Computed values

Calculations on tetragonal Pt3AgZn2 (space group P4/mmm) with r2SCAN yield an elastic stiffness constant C11 of 302 GPa, an elastic stiffness constant C12 of 103 GPa, an elastic stiffness constant C13 of 162 GPa, an elastic stiffness constant C33 of 211 GPa, an elastic stiffness constant C44 of 73.6 GPa and an elastic stiffness constant C66 of 45.5 GPa.
Calculations on Sr2MgIn4Ga3 (space group P-4m2) with r2SCAN yield an elastic stiffness constant C11 of 66.2 GPa, an elastic stiffness constant C12 of 40.3 GPa, an elastic stiffness constant C13 of 25.8 GPa, an elastic stiffness constant C33 of 95.9 GPa, an elastic stiffness constant C44 of 24.2 GPa and an elastic stiffness constant C66 of 24.5 GPa.
Calculations on tetragonal Mg2FeRh4Ge (space group P4/mmm) with r2SCAN yield an elastic stiffness constant C11 of 306 GPa, an elastic stiffness constant C12 of 109 GPa, an elastic stiffness constant C13 of 121 GPa, an elastic stiffness constant C33 of 295 GPa, an elastic stiffness constant C44 of 95.8 GPa and an elastic stiffness constant C66 of 84.8 GPa.
With r2SCAN, we obtain for orthorhombic PtSnTe (space group Pca2_1) an elastic stiffness constant C11 of 209 GPa, an elastic stiffness constant C12 of 56.6 GPa, an elastic stiffness constant C13 of 55.0 GPa, an elastic stiffness constant C22 of 204 GPa, an elastic stiffness constant C23 of 52.2 GPa and an elastic stiffness constant C33 of 212 GPa.
Calculations on monoclinic RbC6HO4Cl2·2H2O (space group P2_1/c) with r2SCAN+rVV10 yield an elastic stiffness constant C11 of 56.1 GPa, an elastic stiffness constant C12 of 11.7 GPa, an elastic stiffness constant C13 of 25.7 GPa, an elastic stiffness constant C22 of 24.9 GPa, an elastic stiffness constant C23 of 8.5 GPa and an elastic stiffness constant C33 of 55.0 GPa.
With r2SCAN, we obtain for orthorhombic Zr4BS3 (space group Cmmm) an elastic stiffness constant C44 of 46.7 GPa, an elastic stiffness constant C55 of 129 GPa and an elastic stiffness constant C66 of 47.1 GPa.
Calculations on triclinic SrMo2O5(SeO3)2 (space group P-1) with r2SCAN+rVV10 yield an elastic stiffness constant C11 of 58.5 GPa, an elastic stiffness constant C12 of 16.1 GPa, an elastic stiffness constant C13 of 26.3 GPa, an elastic stiffness constant C22 of 147 GPa, an elastic stiffness constant C23 of 45.7 GPa and an elastic stiffness constant C33 of 79.4 GPa.
Calculations on tetragonal La3VN5 (space group I4/mcm) with r2SCAN yield an elastic stiffness constant C11 of 196 GPa, an elastic stiffness constant C12 of 81.2 GPa, an elastic stiffness constant C13 of 98.5 GPa, an elastic stiffness constant C33 of 256 GPa, an elastic stiffness constant C44 of 71.7 GPa and an elastic stiffness constant C66 of 35.9 GPa.
Calculations on Fe2Mo3O12 (space group P-1) with r2SCAN+U yield an elastic stiffness constant C24 of -0.3 GPa, an elastic stiffness constant C25 of 12.4 GPa, an elastic stiffness constant C26 of -8.3 GPa, an elastic stiffness constant C34 of -0.9 GPa, an elastic stiffness constant C35 of 15.1 GPa and an elastic stiffness constant C36 of -2.5 GPa.
With r2SCAN+rVV10, we obtain for rhombohedral CaLa2N (space group R3m) an elastic stiffness constant C11 of 75.7 GPa, an elastic stiffness constant C12 of 29.2 GPa, an elastic stiffness constant C13 of 14.5 GPa, an elastic stiffness constant C33 of 74.0 GPa, an elastic stiffness constant C44 of 7.5 GPa and an elastic stiffness constant C14 of -1.9 GPa.
With r2SCAN, we obtain for monoclinic Ta6O13 (space group C2/m) an elastic stiffness constant C11 of 234 GPa, an elastic stiffness constant C12 of 148 GPa, an elastic stiffness constant C13 of 109 GPa, an elastic stiffness constant C22 of 436 GPa, an elastic stiffness constant C23 of 103 GPa and an elastic stiffness constant C33 of 405 GPa.
With r2SCAN, we obtain for MgTi2Pt4Zn (space group R-3m) (remark: elastically unstable) an elastic stiffness constant C11 of 254 GPa, an elastic stiffness constant C12 of 176 GPa, an elastic stiffness constant C13 of 130 GPa, an elastic stiffness constant C33 of 286 GPa, an elastic stiffness constant C44 of 10.5 GPa and an elastic stiffness constant C14 of -24.2 GPa.
Calculations on triclinic C14H18Cl2N2Pd (space group P-1) with r2SCAN+rVV10 yield an elastic stiffness constant C44 of 8.3 GPa, an elastic stiffness constant C55 of 10.7 GPa, an elastic stiffness constant C66 of 7.0 GPa, an elastic stiffness constant C14 of -0.8 GPa, an elastic stiffness constant C15 of 5.0 GPa and an elastic stiffness constant C16 of -5.0 GPa.
Calculations on monoclinic Sc3ZrSn (space group P2_1/m) with r2SCAN yield an elastic stiffness constant C46 of 6.4 GPa.
Calculations on tetragonal ZrTi3As2 (space group I4mm) with r2SCAN yield an elastic stiffness constant C11 of 210 GPa, an elastic stiffness constant C12 of 118 GPa, an elastic stiffness constant C13 of 91.5 GPa, an elastic stiffness constant C33 of 272 GPa, an elastic stiffness constant C44 of 62.1 GPa and an elastic stiffness constant C66 of 122 GPa.
With r2SCAN+rVV10, we obtain for triclinic MnTa2S6 (space group P-1) an elastic stiffness constant C45 of -0.1 GPa, an elastic stiffness constant C46 of 0.1 GPa and an elastic stiffness constant C56 of -12.3 GPa.
Calculations on monoclinic KLi2(OH)3 (space group P2_1/m) with r2SCAN+rVV10 yield an elastic stiffness constant C46 of -1.6 GPa.
Calculations on monoclinic BiInSeS2 (space group P2_1/m) with r2SCAN+rVV10 yield an elastic stiffness constant C46 of -2.2 GPa.
Calculations on monoclinic Y7Fe4C9 (space group C2/m) with r2SCAN yield an elastic stiffness constant C44 of 42.3 GPa, an elastic stiffness constant C55 of 80.3 GPa, an elastic stiffness constant C66 of 38.4 GPa, an elastic stiffness constant C15 of 17.3 GPa, an elastic stiffness constant C25 of 1.1 GPa and an elastic stiffness constant C35 of -31.3 GPa.
Calculations on Sc7Co2Te2 (space group Imm2) with r2SCAN yield an elastic stiffness constant C11 of 131 GPa, an elastic stiffness constant C12 of 52.0 GPa, an elastic stiffness constant C13 of 58.6 GPa, an elastic stiffness constant C22 of 109 GPa, an elastic stiffness constant C23 of 53.7 GPa and an elastic stiffness constant C33 of 104 GPa.
Calculations on CaSn2Se3 (space group Immm) with r2SCAN+rVV10 yield an elastic stiffness constant C44 of 18.2 GPa, an elastic stiffness constant C55 of 59.6 GPa and an elastic stiffness constant C66 of 18.3 GPa.
With r2SCAN+rVV10, we obtain for tetragonal ZnInGaSe4 (space group I-4) an elastic stiffness constant C16 of 1.4 GPa.
With r2SCAN, we obtain for tetragonal NaAlGe (space group P4/nmm) an elastic stiffness constant C11 of 102 GPa, an elastic stiffness constant C12 of 22.4 GPa, an elastic stiffness constant C13 of 17.5 GPa, an elastic stiffness constant C33 of 67.3 GPa, an elastic stiffness constant C44 of 23.1 GPa and an elastic stiffness constant C66 of 20.6 GPa.
With r2SCAN, we obtain for orthorhombic MgCo6Ga5 (space group Immm) an elastic stiffness constant C11 of 289 GPa, an elastic stiffness constant C12 of 98.1 GPa, an elastic stiffness constant C13 of 47.1 GPa, an elastic stiffness constant C22 of 259 GPa, an elastic stiffness constant C23 of 102 GPa and an elastic stiffness constant C33 of 287 GPa.